According to r2SCAN+rVV10, AuNiTe$_2$ (R-3m) has a volume of 20.9 Å³/atom. According to HSE06+D3(BJ), Mo2Se3Te (P-6m2) has a volume of 19.8 Å³/atom. According to r2SCAN+SOC, ordered Cd$_{0.5}$Zn$_{0.5}$Se$_{0.5}$Te$_{0.5}$ (I2$_1$2$_1$2$_1$) (at 8 GPa) has a volume of 25.3 Å³/atom. At the r2SCAN+SOC level, Rb$_2$NaHgF$_6$ (Fm-3m) shows a volume of 16.9 Å³/atom. At the r2SCAN level, RbKO (P42/mmc) shows a volume of 23.7 Å³/atom. At the vdW-DF level, BaSrPdGa (R3m) (at 2 GPa) shows a volume of 34.0 Å³/atom. At the r2SCAN level, InScGaB$_2$N$_5$ (Cm) shows a volume of 10.0 Å³/atom. At the AM05 level, PtPdNi$_2$Si$_2$ (P3m1) (remark: doubtful: it relaxed to a cell whose proportions differ from the given one's by over 8%) shows a volume of 12.7 Å³/atom. At the LDA level, In2Ga4AsP3Sb2 (C2) shows a volume of 24.4 Å³/atom. At the optB88-vdW level, CrNi$_4$ (I4/m) shows a volume of 10.8 Å³/atom. At the LDA level, InAl4P4Sb (R3m) (-1.5% uniaxial strain along [11-20]) shows a volume of 22.3 Å³/atom. According to PBEsol, Ge$_3$TiO$_8$ (Pmmm) has a volume of 9.7 Å³/atom.